complex of one oxygen vacancy and 2 fluorine atoms near the interface of amorphous SiO2 on single-layer MoS2, at a depth of 1.8 Å in amorphous SiO2 from interface 1; HSE06+D3(BJ) (remark: one site in one model; not checked against measurements); binding energy (positive if bound) relative to 2 separate atoms of interstitial F 6.9 Å into the amorphous SiO2 (Fermi level at mid-gap of monolayer MoS2): 6.91 eV; binding energy (positive if bound) relative to 2 separate atoms of interstitial F 6.9 Å into the amorphous SiO2 (Fermi level at the CBM of monolayer MoS2): 4.79 eV